Relaxed structures from a DFT study of Ir(Me-amd)(CO)2 adsorbed on Ir(111) precovered with 23.6 B per nm²

They can include metastable forms and reference structures, such as a clean host or a free molecule. Learned potentials proposed many of the starting structures, and made any amorphous part.

A slab (B38C6H9Ir151N2O2), relaxed in rev-vdW-DF2 with the first 100 atoms held:
208
Lattice="13.643 0 0 -6.8215 11.8152 0 0 0 32.5" pbc="T T F"
Ir 1.364 0.788 6
Ir 4.093 0.788 6
Ir 6.821 0.788 6
Ir 9.55 0.788 6
Ir 12.279 0.788 6
Ir 0 3.151 6
Ir 2.729 3.151 6
Ir 5.457 3.151 6
Ir 8.186 3.151 6
Ir 10.914 3.151 6
Ir -1.364 5.514 6
Ir 1.364 5.514 6
Ir 4.093 5.514 6
Ir 6.822 5.514 6
Ir 9.55 5.514 6
Ir -2.729 7.877 6
Ir 0 7.877 6
Ir 2.729 7.877 6
Ir 5.457 7.877 6
Ir 8.186 7.877 6
Ir -4.093 10.24 6
Ir -1.364 10.24 6
Ir 1.364 10.24 6
Ir 4.093 10.24 6
Ir 6.822 10.24 6
Ir 0 0 8.228
Ir 2.729 0 8.228
Ir 5.457 0 8.228
Ir 8.186 0 8.228
Ir 10.914 0 8.228
Ir -1.364 2.363 8.228
Ir 1.364 2.363 8.228
Ir 4.093 2.363 8.228
Ir 6.822 2.363 8.228
Ir 9.55 2.363 8.228
Ir -2.729 4.726 8.228
Ir 0 4.726 8.228
Ir 2.729 4.726 8.228
Ir 5.457 4.726 8.228
Ir 8.186 4.726 8.228
Ir -4.093 7.089 8.228
Ir -1.364 7.089 8.228
Ir 1.364 7.089 8.228
Ir 4.093 7.089 8.228
Ir 6.821 7.089 8.228
Ir -5.457 9.452 8.228
Ir -2.729 9.452 8.228
Ir 0 9.452 8.228
Ir 2.729 9.452 8.228
Ir 5.457 9.452 8.228
Ir 0 1.575 10.456
Ir 2.729 1.575 10.456
Ir 5.457 1.575 10.456
Ir 8.186 1.575 10.456
Ir 10.914 1.575 10.456
Ir -1.364 3.938 10.456
Ir 1.364 3.938 10.456
Ir 4.093 3.938 10.456
Ir 6.822 3.938 10.456
Ir 9.55 3.938 10.456
Ir -2.729 6.301 10.456
Ir 0 6.301 10.456
Ir 2.729 6.301 10.456
Ir 5.457 6.301 10.456
Ir 8.186 6.301 10.456
Ir -4.093 8.665 10.456
Ir -1.364 8.665 10.456
Ir 1.364 8.665 10.456
Ir 4.093 8.665 10.456
Ir 6.821 8.665 10.456
Ir -5.457 11.027 10.456
Ir -2.729 11.027 10.456
Ir 0 11.027 10.456
Ir 2.729 11.027 10.456
Ir 5.457 11.027 10.456
Ir 1.364 0.788 12.684
Ir 4.093 0.788 12.684
Ir 6.821 0.788 12.684
Ir 9.55 0.788 12.684
Ir 12.279 0.788 12.684
Ir 0 3.151 12.684
Ir 2.729 3.151 12.684
Ir 5.457 3.151 12.684
Ir 8.186 3.151 12.684
Ir 10.914 3.151 12.684
Ir -1.364 5.514 12.684
Ir 1.364 5.514 12.684
Ir 4.093 5.514 12.684
Ir 6.822 5.514 12.684
Ir 9.55 5.514 12.684
Ir -2.729 7.877 12.684
Ir 0 7.877 12.684
Ir 2.729 7.877 12.684
Ir 5.457 7.877 12.684
Ir 8.186 7.877 12.684
Ir -4.093 10.24 12.684
Ir -1.364 10.24 12.684
Ir 1.364 10.24 12.684
Ir 4.093 10.24 12.684
Ir 6.822 10.24 12.684
Ir 0.014 0.002 14.917
Ir 10.917 0.019 14.878
Ir 1.353 2.35 14.89
Ir 4.078 2.364 14.863
Ir 6.836 2.369 14.872
Ir 12.268 2.369 14.931
Ir -0.016 4.73 14.882
Ir 2.733 4.729 14.887
Ir 5.449 4.729 14.859
Ir 8.196 4.726 14.947
Ir 10.908 4.714 14.945
Ir -1.359 7.077 14.881
Ir 1.355 7.096 14.949
Ir 4.066 7.094 14.869
Ir 6.831 7.09 14.873
Ir 2.718 9.445 14.905
Ir 5.462 9.447 14.882
Ir -5.448 9.454 14.884
Ir -2.724 9.463 14.881
Ir 0.021 9.457 14.914
Ir -4.096 11.805 14.909
Ir -1.346 11.805 14.88
Ir 1.363 11.802 14.89
Ir 9.542 2.361 14.956
Ir 9.566 7.054 14.98
Ir 5.47 1.61 17.001
Ir 5.395 6.364 17.028
Ir 2.758 1.58 17.137
Ir 1.425 3.871 17.079
Ir -1.351 8.72 17.05
Ir 6.799 8.68 17.118
Ir 2.758 11.04 17.072
Ir 5.427 10.989 17.078
Ir 10.924 1.581 17.165
Ir 4.027 3.904 17.245
Ir 6.737 3.979 17.201
Ir 2.696 6.268 17.205
Ir 0.004 6.398 17.215
Ir -4.033 8.665 17.192
Ir 4.075 8.679 17.194
Ir 0.035 1.511 17.346
Ir 8.182 1.597 17.259
Ir -1.464 3.936 17.324
Ir -2.828 6.264 17.336
Ir 8.152 6.33 17.335
Ir -5.419 11.037 17.343
Ir -2.719 11.041 17.251
Ir 0.039 11.028 17.43
Ir 9.413 3.934 17.529
Ir 1.413 8.653 17.595
B 0.139 4.779 18.504
B 5.265 4.848 18.524
B 5.454 0.19 18.591
B -1.513 7.357 18.625
B 6.659 11.597 18.608
B 1.571 11.774 18.622
B 12.264 2.287 18.721
B 8.288 8.027 18.68
B 6.678 2.469 18.773
B 0.302 3.057 18.787
B 4.003 7.095 18.791
B -0.116 9.414 18.799
B 10.786 4.547 18.887
B 3.585 2.54 18.997
B -1.309 5.737 18.994
B 6.858 7.213 18.995
B -3.037 9.615 18.964
B -4.863 9.679 18.966
B 3.763 0.741 19.083
B 7.802 4.067 19.103
B 6.87 5.414 19.114
B 1.541 5.68 19.102
B 2.206 7.191 19.13
B 3.117 8.627 19.128
B -3.979 11.164 19.056
B 5.178 1.751 19.246
B 8.434 2.546 19.214
B 2.185 3.413 19.236
B 3.229 11.499 19.186
B 5.427 6.345 19.302
B -1.577 8.87 19.339
B 5.01 11.427 19.271
B 7.119 8.943 19.378
B 4.083 9.977 19.361
B 5.885 10.041 19.397
B 9.335 1.209 19.467
B 11.061 1.154 19.477
B 0.85 4.25 19.938
N 11.043 4.377 20.406
C -1.363 5.3 20.585
Ir 12.115 2.536 20.894
H 9.39 5.614 20.966
N -0.207 4.402 21.067
H 9.163 3.863 21.216
H -2.446 7.067 21.185
C -0.285 1.224 21.349
C 9.885 4.684 21.285
C -1.59 6.469 21.522
H -0.71 7.127 21.476
O 0.54 0.494 21.686
H 10.221 4.783 22.324
C 0.36 4.65 22.409
H 0.871 5.626 22.454
C 11.173 2.293 22.552
H 1.106 3.864 22.596
H -1.753 6.162 22.564
H -0.403 4.593 23.195
O 10.517 2.016 23.46

A slab (B38C6H9Ir151N2O2), relaxed in rev-vdW-DF2 with the first 100 atoms held:
208
Lattice="13.643 0 0 -6.8215 11.8152 0 0 0 32.5" pbc="T T F"
Ir 1.364 0.788 6
Ir 4.093 0.788 6
Ir 6.821 0.788 6
Ir 9.55 0.788 6
Ir 12.279 0.788 6
Ir 0 3.151 6
Ir 2.729 3.151 6
Ir 5.457 3.151 6
Ir 8.186 3.151 6
Ir 10.914 3.151 6
Ir -1.364 5.514 6
Ir 1.364 5.514 6
Ir 4.093 5.514 6
Ir 6.822 5.514 6
Ir 9.55 5.514 6
Ir -2.729 7.877 6
Ir 0 7.877 6
Ir 2.729 7.877 6
Ir 5.457 7.877 6
Ir 8.186 7.877 6
Ir -4.093 10.24 6
Ir -1.364 10.24 6
Ir 1.364 10.24 6
Ir 4.093 10.24 6
Ir 6.822 10.24 6
Ir 0 0 8.228
Ir 2.729 0 8.228
Ir 5.457 0 8.228
Ir 8.186 0 8.228
Ir 10.914 0 8.228
Ir -1.364 2.363 8.228
Ir 1.364 2.363 8.228
Ir 4.093 2.363 8.228
Ir 6.822 2.363 8.228
Ir 9.55 2.363 8.228
Ir -2.729 4.726 8.228
Ir 0 4.726 8.228
Ir 2.729 4.726 8.228
Ir 5.457 4.726 8.228
Ir 8.186 4.726 8.228
Ir -4.093 7.089 8.228
Ir -1.364 7.089 8.228
Ir 1.364 7.089 8.228
Ir 4.093 7.089 8.228
Ir 6.821 7.089 8.228
Ir -5.457 9.452 8.228
Ir -2.729 9.452 8.228
Ir 0 9.452 8.228
Ir 2.729 9.452 8.228
Ir 5.457 9.452 8.228
Ir 0 1.575 10.456
Ir 2.729 1.575 10.456
Ir 5.457 1.575 10.456
Ir 8.186 1.575 10.456
Ir 10.914 1.575 10.456
Ir -1.364 3.938 10.456
Ir 1.364 3.938 10.456
Ir 4.093 3.938 10.456
Ir 6.822 3.938 10.456
Ir 9.55 3.938 10.456
Ir -2.729 6.301 10.456
Ir 0 6.301 10.456
Ir 2.729 6.301 10.456
Ir 5.457 6.301 10.456
Ir 8.186 6.301 10.456
Ir -4.093 8.665 10.456
Ir -1.364 8.665 10.456
Ir 1.364 8.665 10.456
Ir 4.093 8.665 10.456
Ir 6.821 8.665 10.456
Ir -5.457 11.027 10.456
Ir -2.729 11.027 10.456
Ir 0 11.027 10.456
Ir 2.729 11.027 10.456
Ir 5.457 11.027 10.456
Ir 1.364 0.788 12.684
Ir 4.093 0.788 12.684
Ir 6.821 0.788 12.684
Ir 9.55 0.788 12.684
Ir 12.279 0.788 12.684
Ir 0 3.151 12.684
Ir 2.729 3.151 12.684
Ir 5.457 3.151 12.684
Ir 8.186 3.151 12.684
Ir 10.914 3.151 12.684
Ir -1.364 5.514 12.684
Ir 1.364 5.514 12.684
Ir 4.093 5.514 12.684
Ir 6.822 5.514 12.684
Ir 9.55 5.514 12.684
Ir -2.729 7.877 12.684
Ir 0 7.877 12.684
Ir 2.729 7.877 12.684
Ir 5.457 7.877 12.684
Ir 8.186 7.877 12.684
Ir -4.093 10.24 12.684
Ir -1.364 10.24 12.684
Ir 1.364 10.24 12.684
Ir 4.093 10.24 12.684
Ir 6.822 10.24 12.684
Ir 0.017 -0.001 14.928
Ir 2.731 0.002 14.916
Ir 5.475 0.003 14.925
Ir 10.919 0.011 14.866
Ir -1.355 2.365 14.896
Ir 1.366 2.356 14.912
Ir 4.102 2.363 14.912
Ir 6.809 2.366 14.906
Ir 9.538 2.371 14.885
Ir -2.717 4.725 14.896
Ir -0.009 4.727 14.888
Ir 2.731 4.725 14.899
Ir 5.451 4.733 14.851
Ir 8.194 4.73 14.918
Ir -1.355 7.077 14.883
Ir 1.354 7.095 14.94
Ir 4.069 7.095 14.86
Ir 6.821 7.088 14.861
Ir 2.715 9.447 14.885
Ir -5.451 9.458 14.877
Ir -2.719 9.466 14.901
Ir 0.015 9.455 14.925
Ir 5.457 9.459 14.878
Ir 1.357 11.809 14.897
Ir 9.555 7.068 14.964
Ir 5.405 6.351 17.041
Ir 10.943 1.57 17.077
Ir 1.356 3.91 17.107
Ir -1.347 8.681 17.088
Ir 4.068 8.66 17.129
Ir 6.796 8.666 17.079
Ir 2.771 11.03 17.056
Ir 5.424 10.968 17.142
Ir 2.716 1.546 17.186
Ir 8.223 1.553 17.23
Ir 9.537 3.95 17.204
Ir 4.019 3.953 17.236
Ir 6.804 3.998 17.205
Ir -2.751 6.296 17.21
Ir 2.675 6.289 17.19
Ir -4.045 8.645 17.186
Ir 0.046 1.489 17.337
Ir 5.47 1.609 17.256
Ir -1.371 3.897 17.296
Ir 0.017 6.338 17.29
Ir -5.446 11.004 17.33
Ir -2.743 11.019 17.291
Ir 8.18 6.333 17.376
Ir 0.065 11.015 17.421
Ir 1.401 8.674 17.541
B 5.327 4.83 18.504
B 6.936 2.445 18.551
B 1.617 11.79 18.649
B 9.601 2.171 18.733
B 8.189 4.703 18.726
B -1.508 7.31 18.708
B 8.219 8 18.706
B 6.645 11.628 18.654
B -1.365 11.806 18.667
B 3.809 2.24 18.843
B 12.301 2.162 18.792
B 0.043 3.152 18.81
B 10.838 4.603 18.816
B 3.928 7.151 18.795
B -0.124 9.417 18.797
B 2.68 3.428 18.896
B 6.765 7.213 18.938
B 1.393 5.877 19.022
B -3.046 9.544 18.959
B -4.912 9.582 18.954
B -0.116 4.946 19.07
B -1.591 5.707 19.121
B 2.164 7.308 19.103
B 3.122 8.711 19.07
B -4.115 11.014 19.111
B 3.631 0.504 19.157
B 10.976 1.287 19.277
B 5.324 6.38 19.272
B 7.015 8.944 19.327
B 3.149 11.546 19.263
B 4.883 11.519 19.328
B 1.304 4.156 19.396
B -1.571 8.85 19.374
B 4.068 10.05 19.393
B 5.854 10.159 19.407
B 9.557 3.728 19.466
B 6.676 5.393 19.474
B 5.074 1.355 19.55
C 6.83 2.703 20.064
O 5.862 2.019 20.626
Ir 7.907 4.274 20.816
C 8.88 5.845 21.386
O 9.445 6.797 21.69
H 8.977 1.002 21.974
H 4.579 3.925 22.062
H 10.326 2.135 22.23
N 8.446 2.998 22.465
N 6.631 4.178 22.522
H 5.095 5.586 22.451
C 9.322 1.859 22.583
C 5.245 4.527 22.709
C 7.286 3.171 23.098
H 9.407 1.526 23.631
H 6.206 1.487 23.838
H 4.93 4.38 23.754
C 6.781 2.341 24.231
H 7.608 1.945 24.832
H 6.118 2.923 24.884

A slab (B38C6H9Ir151N2O2), relaxed in rev-vdW-DF2 with the first 100 atoms held:
208
Lattice="13.643 0 0 -6.8215 11.8152 0 0 0 32.5" pbc="T T F"
Ir 1.364 0.788 6
Ir 4.093 0.788 6
Ir 6.821 0.788 6
Ir 9.55 0.788 6
Ir 12.279 0.788 6
Ir 0 3.151 6
Ir 2.729 3.151 6
Ir 5.457 3.151 6
Ir 8.186 3.151 6
Ir 10.914 3.151 6
Ir -1.364 5.514 6
Ir 1.364 5.514 6
Ir 4.093 5.514 6
Ir 6.822 5.514 6
Ir 9.55 5.514 6
Ir -2.729 7.877 6
Ir 0 7.877 6
Ir 2.729 7.877 6
Ir 5.457 7.877 6
Ir 8.186 7.877 6
Ir -4.093 10.24 6
Ir -1.364 10.24 6
Ir 1.364 10.24 6
Ir 4.093 10.24 6
Ir 6.822 10.24 6
Ir 0 0 8.228
Ir 2.729 0 8.228
Ir 5.457 0 8.228
Ir 8.186 0 8.228
Ir 10.914 0 8.228
Ir -1.364 2.363 8.228
Ir 1.364 2.363 8.228
Ir 4.093 2.363 8.228
Ir 6.822 2.363 8.228
Ir 9.55 2.363 8.228
Ir -2.729 4.726 8.228
Ir 0 4.726 8.228
Ir 2.729 4.726 8.228
Ir 5.457 4.726 8.228
Ir 8.186 4.726 8.228
Ir -4.093 7.089 8.228
Ir -1.364 7.089 8.228
Ir 1.364 7.089 8.228
Ir 4.093 7.089 8.228
Ir 6.821 7.089 8.228
Ir -5.457 9.452 8.228
Ir -2.729 9.452 8.228
Ir 0 9.452 8.228
Ir 2.729 9.452 8.228
Ir 5.457 9.452 8.228
Ir 0 1.575 10.456
Ir 2.729 1.575 10.456
Ir 5.457 1.575 10.456
Ir 8.186 1.575 10.456
Ir 10.914 1.575 10.456
Ir -1.364 3.938 10.456
Ir 1.364 3.938 10.456
Ir 4.093 3.938 10.456
Ir 6.822 3.938 10.456
Ir 9.55 3.938 10.456
Ir -2.729 6.301 10.456
Ir 0 6.301 10.456
Ir 2.729 6.301 10.456
Ir 5.457 6.301 10.456
Ir 8.186 6.301 10.456
Ir -4.093 8.665 10.456
Ir -1.364 8.665 10.456
Ir 1.364 8.665 10.456
Ir 4.093 8.665 10.456
Ir 6.821 8.665 10.456
Ir -5.457 11.027 10.456
Ir -2.729 11.027 10.456
Ir 0 11.027 10.456
Ir 2.729 11.027 10.456
Ir 5.457 11.027 10.456
Ir 1.364 0.788 12.684
Ir 4.093 0.788 12.684
Ir 6.821 0.788 12.684
Ir 9.55 0.788 12.684
Ir 12.279 0.788 12.684
Ir 0 3.151 12.684
Ir 2.729 3.151 12.684
Ir 5.457 3.151 12.684
Ir 8.186 3.151 12.684
Ir 10.914 3.151 12.684
Ir -1.364 5.514 12.684
Ir 1.364 5.514 12.684
Ir 4.093 5.514 12.684
Ir 6.822 5.514 12.684
Ir 9.55 5.514 12.684
Ir -2.729 7.877 12.684
Ir 0 7.877 12.684
Ir 2.729 7.877 12.684
Ir 5.457 7.877 12.684
Ir 8.186 7.877 12.684
Ir -4.093 10.24 12.684
Ir -1.364 10.24 12.684
Ir 1.364 10.24 12.684
Ir 4.093 10.24 12.684
Ir 6.822 10.24 12.684
Ir 0.011 0.003 14.925
Ir 2.734 0.004 14.908
Ir 10.914 0.008 14.882
Ir 1.367 2.366 14.9
Ir 4.089 2.362 14.873
Ir 6.838 2.361 14.886
Ir 12.272 2.365 14.909
Ir -0.016 4.723 14.877
Ir 2.728 4.715 14.871
Ir 5.446 4.734 14.862
Ir 8.188 4.729 14.949
Ir 10.916 4.713 14.929
Ir -1.35 7.071 14.865
Ir 1.359 7.1 14.909
Ir 4.078 7.1 14.856
Ir 6.836 7.092 14.865
Ir -5.451 9.456 14.878
Ir -2.716 9.462 14.886
Ir 0.018 9.454 14.915
Ir 2.719 9.464 14.919
Ir 5.453 9.456 14.894
Ir -1.343 11.814 14.873
Ir 1.364 11.81 14.94
Ir 9.547 2.361 14.968
Ir 9.551 7.063 14.954
Ir 5.49 1.613 17.022
Ir 5.411 6.379 17.008
Ir 1.366 3.924 17.103
Ir 2.712 6.283 17.092
Ir -1.376 8.619 17.06
Ir 6.798 8.676 17.125
Ir 2.758 1.581 17.207
Ir 10.918 1.592 17.155
Ir 6.74 3.953 17.21
Ir -2.774 6.28 17.174
Ir 0.014 6.311 17.205
Ir -4.047 8.64 17.188
Ir 4.097 8.702 17.236
Ir -2.682 11.015 17.228
Ir 2.719 11.036 17.222
Ir 5.525 10.981 17.168
Ir 0.081 1.512 17.27
Ir 4.03 3.95 17.258
Ir -1.435 3.953 17.32
Ir -5.36 11.02 17.251
Ir 9.392 3.908 17.399
Ir 8.145 6.348 17.402
Ir 1.396 8.616 17.449
Ir 0.056 10.978 17.382
Ir 8.183 1.534 17.465
B 5.52 0.124 18.545
B 5.301 4.893 18.516
B 10.93 0.024 18.587
B 6.871 11.72 18.631
B 12.352 2.229 18.714
B 0.081 3.179 18.713
B 10.61 4.715 18.718
B -1.464 7.146 18.718
B 8.248 8.113 18.739
B -0.125 9.314 18.699
B 3.953 7.119 18.751
B 1.451 11.626 18.838
B 3.864 2.427 18.907
B 6.821 2.461 18.87
B 2.59 3.442 18.921
B -2.971 9.531 18.907
B 3.937 10.13 18.877
B -0.251 4.984 19.034
B 1.288 5.807 18.96
B 2.177 7.127 18.983
B 6.798 7.354 19.041
B -4.826 9.71 18.952
B -3.901 11.118 19.05
B 3.872 0.658 19.082
B 7.754 4.134 19.118
B 6.879 5.523 19.126
B 2.921 8.604 19.076
B 5.336 1.655 19.27
B 8.616 2.724 19.262
B -1.821 5.568 19.291
B 5.398 6.408 19.276
B -1.544 8.721 19.319
B 11.112 1.51 19.424
B 1.207 4.17 19.414
B 7.089 9.134 19.381
B 6.137 10.585 19.649
B 9.656 1.765 20.086
B 4.628 11.265 20.162
N 1.62 11.393 20.394
H -0.288 10.489 20.633
Ir 2.919 9.684 20.923
H 6.568 0.423 20.998
C 9.367 0.617 21.125
C 0.299 11.295 21.093
N 3.826 11.611 21.4
C 4.186 8.511 21.636
C 1.578 8.749 21.872
H 0.452 11.057 22.15
H 7.857 1.685 22.236
O 4.955 7.85 22.181
C 8.808 1.172 22.425
O 0.756 8.097 22.357
C 11.414 0.072 22.623
H 11.803 1.104 22.603
H 5.45 11.202 22.645
H 9.505 1.937 22.797
H 8.667 0.421 23.217
H 3.992 11.733 23.527

A slab (B38Ir150), relaxed in rev-vdW-DF2 with the first 100 atoms held:
188
Lattice="13.643 0 0 -6.8215 11.8152 0 0 0 32.5" pbc="T T F"
Ir 1.364 0.788 6
Ir 4.093 0.788 6
Ir 6.821 0.788 6
Ir 9.55 0.788 6
Ir 12.279 0.788 6
Ir 0 3.151 6
Ir 2.729 3.151 6
Ir 5.457 3.151 6
Ir 8.186 3.151 6
Ir 10.914 3.151 6
Ir -1.364 5.514 6
Ir 1.364 5.514 6
Ir 4.093 5.514 6
Ir 6.822 5.514 6
Ir 9.55 5.514 6
Ir -2.729 7.877 6
Ir 0 7.877 6
Ir 2.729 7.877 6
Ir 5.457 7.877 6
Ir 8.186 7.877 6
Ir -4.093 10.24 6
Ir -1.364 10.24 6
Ir 1.364 10.24 6
Ir 4.093 10.24 6
Ir 6.822 10.24 6
Ir 0 0 8.228
Ir 2.729 0 8.228
Ir 5.457 0 8.228
Ir 8.186 0 8.228
Ir 10.914 0 8.228
Ir -1.364 2.363 8.228
Ir 1.364 2.363 8.228
Ir 4.093 2.363 8.228
Ir 6.822 2.363 8.228
Ir 9.55 2.363 8.228
Ir -2.729 4.726 8.228
Ir 0 4.726 8.228
Ir 2.729 4.726 8.228
Ir 5.457 4.726 8.228
Ir 8.186 4.726 8.228
Ir -4.093 7.089 8.228
Ir -1.364 7.089 8.228
Ir 1.364 7.089 8.228
Ir 4.093 7.089 8.228
Ir 6.821 7.089 8.228
Ir -5.457 9.452 8.228
Ir -2.729 9.452 8.228
Ir 0 9.452 8.228
Ir 2.729 9.452 8.228
Ir 5.457 9.452 8.228
Ir 0 1.575 10.456
Ir 2.729 1.575 10.456
Ir 5.457 1.575 10.456
Ir 8.186 1.575 10.456
Ir 10.914 1.575 10.456
Ir -1.364 3.938 10.456
Ir 1.364 3.938 10.456
Ir 4.093 3.938 10.456
Ir 6.822 3.938 10.456
Ir 9.55 3.938 10.456
Ir -2.729 6.301 10.456
Ir 0 6.301 10.456
Ir 2.729 6.301 10.456
Ir 5.457 6.301 10.456
Ir 8.186 6.301 10.456
Ir -4.093 8.665 10.456
Ir -1.364 8.665 10.456
Ir 1.364 8.665 10.456
Ir 4.093 8.665 10.456
Ir 6.821 8.665 10.456
Ir -5.457 11.027 10.456
Ir -2.729 11.027 10.456
Ir 0 11.027 10.456
Ir 2.729 11.027 10.456
Ir 5.457 11.027 10.456
Ir 1.364 0.788 12.684
Ir 4.093 0.788 12.684
Ir 6.821 0.788 12.684
Ir 9.55 0.788 12.684
Ir 12.279 0.788 12.684
Ir 0 3.151 12.684
Ir 2.729 3.151 12.684
Ir 5.457 3.151 12.684
Ir 8.186 3.151 12.684
Ir 10.914 3.151 12.684
Ir -1.364 5.514 12.684
Ir 1.364 5.514 12.684
Ir 4.093 5.514 12.684
Ir 6.822 5.514 12.684
Ir 9.55 5.514 12.684
Ir -2.729 7.877 12.684
Ir 0 7.877 12.684
Ir 2.729 7.877 12.684
Ir 5.457 7.877 12.684
Ir 8.186 7.877 12.684
Ir -4.093 10.24 12.684
Ir -1.364 10.24 12.684
Ir 1.364 10.24 12.684
Ir 4.093 10.24 12.684
Ir 6.822 10.24 12.684
Ir 0.016 0 14.931
Ir 2.728 0.002 14.922
Ir 10.918 0.015 14.872
Ir -1.362 2.363 14.904
Ir 1.362 2.358 14.912
Ir 4.084 2.369 14.878
Ir 6.823 2.367 14.898
Ir 9.531 2.382 14.896
Ir -2.721 4.726 14.892
Ir -0.012 4.729 14.885
Ir 2.729 4.718 14.9
Ir 5.463 4.726 14.873
Ir 8.19 4.728 14.941
Ir -1.351 7.074 14.879
Ir 1.361 7.095 14.941
Ir 4.078 7.088 14.864
Ir 6.83 7.082 14.864
Ir 2.719 9.446 14.888
Ir -5.448 9.455 14.883
Ir -2.715 9.461 14.895
Ir 0.018 9.453 14.918
Ir 5.465 9.459 14.885
Ir -1.344 11.811 14.876
Ir 1.367 11.813 14.904
Ir 9.557 7.073 14.968
Ir 5.456 1.59 17.04
Ir 5.406 6.332 17.024
Ir 10.909 1.576 17.091
Ir 1.352 3.909 17.105
Ir -1.345 8.67 17.076
Ir 4.079 8.658 17.122
Ir 6.794 8.662 17.102
Ir 2.771 11.041 17.059
Ir 5.429 10.97 17.147
Ir 2.728 1.568 17.215
Ir 9.513 3.945 17.163
Ir -2.767 6.296 17.204
Ir 2.685 6.28 17.183
Ir -4.047 8.648 17.193
Ir -2.711 11.015 17.248
Ir 0.033 1.497 17.331
Ir 8.167 1.579 17.346
Ir -1.385 3.899 17.285
Ir 4.038 3.946 17.28
Ir 0.019 6.334 17.283
Ir -5.419 11.029 17.344
Ir 6.795 3.928 17.4
Ir 8.176 6.31 17.442
Ir 0.09 11.001 17.39
Ir 1.416 8.66 17.534
B 5.528 0.058 18.59
B 5.274 4.857 18.587
B 6.664 2.244 18.704
B -1.502 7.307 18.703
B 8.254 8.054 18.72
B 6.654 11.643 18.653
B 1.611 11.783 18.674
B 9.573 2.186 18.831
B 12.272 2.156 18.778
B 0.008 3.158 18.805
B 10.781 4.649 18.769
B 3.972 7.14 18.77
B -0.104 9.412 18.781
B 3.888 2.372 18.889
B 2.607 3.386 18.888
B 1.386 5.871 19.016
B 6.768 7.309 18.958
B -3.02 9.57 18.951
B -4.854 9.667 18.965
B 3.844 0.598 19.087
B -0.146 4.954 19.062
B -1.623 5.709 19.127
B 2.198 7.286 19.099
B 3.148 8.7 19.068
B -3.984 11.116 19.068
B 8.143 4.631 19.157
B 6.782 5.499 19.166
B 10.958 1.282 19.3
B 5.371 6.403 19.314
B 7.077 9.027 19.348
B 3.147 11.53 19.277
B 4.878 11.531 19.333
B 5.292 1.538 19.357
B 9.505 3.783 19.396
B 1.263 4.155 19.404
B -1.554 8.857 19.358
B 4.09 10.044 19.401
B 5.873 10.195 19.426
